First-principles data

Zr(NMe2)4 adsorbed on bare α-quartz SiO2(0001), closed by siloxane bridges, molecular adsorption, coverage 0.70 nm⁻² / rev-vdW-DF2//r2SCAN+rVV10 (remark: not checked against measurements) / adsorption energy (negative if bound) -0.55 eV
Si2Cl6 on θ-TaN(0001) with a full NH layer in place of the next N layer, molecular adsorption, coverage 1.12 nm⁻² / vdW-DF2 (remark: not checked against measurements; an idealized termination) / adsorption energy (negative if bound) -0.52 eV
AlH2I on η2-CuAl(001), Al/Cu termination, axes chosen so that b < c < a / RPBE//rev-vdW-DF2 (remark: the same calculation in rev-vdW-DF2 missed its lab check) / adsorption energy (negative if bound) -1.69 eV / formation energy (against Al(s), HI(g) and H2(g)) -1.80 eV
ZrCl4/InP(100)-(2×2), P dimers with one H apiece, molecular adsorption, coverage 0.72 nm⁻² / RPBE-D3//r2SCAN+rVV10 (remark: not checked against measurements) / adsorption energy (negative if bound) -1.14 eV